CH$_{4}$ surface species on a NiAl(100) slab with aluminum termination
functional: optB88-vdW//rev-vdW-DF2
remark: the same calculation in rev-vdW-DF2 missed its lab check on binding energies
harmonic free energy of adsorption at 10 Pa and 200 °C: 0.65 eV
harmonic free energy of adsorption at 10 Pa and 300 °C: 0.80 eV
harmonic free energy of adsorption at 10 Pa and 400 °C: 0.94 eV

cod adsorbed on Al/Cu-terminated θ-CuAl2(101), cod: 1,5-cyclooctadiene
functional: optB88-vdW//rev-vdW-DF2
remark: the same calculation in rev-vdW-DF2 missed its lab check on binding energies
harmonic free energy of adsorption at 10 Pa and 200 °C: 0.46 eV
harmonic free energy of adsorption at 10 Pa and 300 °C: 0.70 eV
harmonic free energy of adsorption at 10 Pa and 400 °C: 0.94 eV

CH$_{3}$OH surface species on a Ni$_{2}$Al$_{3}$(10-11) slab with aluminum termination
functional: optB88-vdW//rev-vdW-DF2
remark: the same calculation in rev-vdW-DF2 missed its lab check on binding energies
harmonic free energy of adsorption at 10 Pa and 200 °C: 0.22 eV
harmonic free energy of adsorption at 10 Pa and 300 °C: 0.46 eV
harmonic free energy of adsorption at 10 Pa and 400 °C: 0.69 eV